formula  space group  system  method  average volume per atom [Å^3/atom]
Cd2Si2As3Cl3  Cm  -  rev-vdW-DF2  22
MgZnO2  #187  under uniaxial strain of +1.6% in the [0001] direction  PBEsol+D3(BJ)  11